Simulation summary

formula & symmetry & method & remark & result \\
\hline
zircon-type NbBO4(110)/tetragonal MgAs4(101) junction & - & r2SCAN+rVV10 with HSE06 band edges & - & barrier height for holes going from NbBO4 to MgAs4 -3.09 eV; barrier height for electrons going from MgAs4 to NbBO4 -0.190 eV \\
cubic LaRh2(100)/kesterite Cu2ZnSnS4(100) & - & r2SCAN+rVV10 & this method failed a lab check: work of separation & interfacial work of separation 2.75 J m-2 \\
Rh(111) on La2O3(0001) (A-type sesquioxide structure) & - & r2SCAN+rVV10 & - & interlayer distance at the interface 2.19 angstrom \\
cubic YSb(100) deposited on monoclinic Bi2Se3O10(110) & - & r2SCAN+rVV10 with HSE06 band edges & this method failed a lab check: a barrier's change between two metals on one substrate & Schottky barrier to the conduction band 0.294 eV; Schottky barrier to the valence band 4.40 eV \\
bcc Nb(110)/fluorite-type NiSi2(110) & - & r2SCAN+rVV10 & - & interfacial work of separation 4.02 J m-2; shortest interatomic distance across the interface 2.52 angstrom; work function of Nb minus that of NiSi2 -0.0267 eV \\
Y3TaN4 & Cmmm & DFT-r2SCAN & - & net spin moment 0.00 μ_B/atom \\
fcc Pd(110)/cubic InSb(110) & - & r2SCAN+rVV10 & this method failed a lab check: work of separation & interfacial work of separation 3.09 J m-2 \\
fcc Cu(110) deposited on rhombohedral AlF3(01-12) & - & r2SCAN+rVV10 with HSE06 band edges & this method failed a lab check: a barrier's change between two metals on one substrate & Schottky barrier to the conduction band 2.01 eV; Schottky barrier to the valence band 8.74 eV \\
fcc Ag(111) deposited on trigonal BaMg2Bi2(0001) & - & r2SCAN+rVV10 with HSE06 band edges & this method failed a lab check: a barrier's change between two metals on one substrate & Schottky barrier to the conduction band 0.344 eV \\
hexagonal GaN(10-10)/cubic BaS(100) & - & r2SCAN+rVV10 & - & interfacial work of separation 0.729 J m-2; shortest interatomic distance across the interface 2.42 angstrom; interface dipole (ID) 1.66 eV \\
tetragonal AlGaAs2(100) [zincblende (110)]/rhombohedral NaInS2(10-14) junction & - & r2SCAN+rVV10 with HSE06 band edges & - & barrier height for holes going from AlGaAs2 to NaInS2 2.34 eV; barrier height for electrons going from NaInS2 to AlGaAs2 1.29 eV \\
LuCoSn & Pnma & DFT-r2SCAN & - & theoretical density 9.84 g cm⁻³; formation energy with respect to competing phases 5 meV atom⁻¹; atomisation energy per atom 4.55 eV/atom; D(E_F) 0.57 per eV per atom \\